DFT results

Q: What does PET-OMAD-S (machine-learned potential) give for rhombohedral Ba₂AuO₂I [R-3m, rhombohedral]?
A: The average volume per atom is 28.0 Å3/atom.

Task: estimate the SevenNet-l3i5 (machine-learned potential) result for tetragonal Li₂MnSnSe₄ [I-4, tetragonal] ((001) in-plane biaxial strain of +3%).
Answer: average volume per atom 26.7 Å3/atom

Task: estimate the r2SCAN result for monoclinic K₅AuCl₄ [C2/m, monoclinic].
Answer: average volume per atom 32.3 Å3/atom

Task: estimate the PBEsol result for hexagonal Cd₂SrBr₆ [P-62m, hexagonal].
Answer: average volume per atom 26.6 Å3/atom

Task: estimate the PET-OMAD-S+D3(BJ) (machine-learned potential) result for orthorhombic B₄P₂AsSb [Amm2, orthorhombic] (at p = 2.5 GPa).
Answer: average volume per atom 12.9 Å3/atom

Q: What does r2SCAN+rVV10 give for YAg2Si2 [I4/mmm]?
A: The average volume per atom is 18.2 Å3/atom.

Task: estimate the GFN1-xTB (tight binding) result for cubic ordered Ga₀.₇₅Al₀.₂₅N [P-43m, cubic].
Answer: average volume per atom 12.8 Å3/atom

Task: estimate the PET-MAD-S 1.6 (machine-learned potential) result for rhombohedral ordered Si₀.₅Ge₀.₂₅Sn₀.₂₅ [R-3m, rhombohedral].
Answer: average volume per atom 24.3 Å3/atom

Task: estimate the rigid-ion Morse (force field) result for tetragonal ordered Mg₀.₅Zn₀.₅O [P4/nmm, tetragonal] (+3% [100] uniaxial strain).
Answer: average volume per atom 9.4 Å3/atom

Q: What does HSE06 give for orthorhombic LiRhF₄ [Cmmm, orthorhombic] (-1.2% [010] uniaxial strain)?
A: The average volume per atom is 11.4 Å3/atom.

Q: What does PBEsol give for orthorhombic SnSTe [I2₁2₁2₁, orthorhombic] (-1% [100] uniaxial strain)?
A: The average volume per atom is 32.7 Å3/atom.

Q: What does HSE12 give for cubic PbWO₃ [Pm-3m, cubic]?
A: The average volume per atom is 12.6 Å3/atom.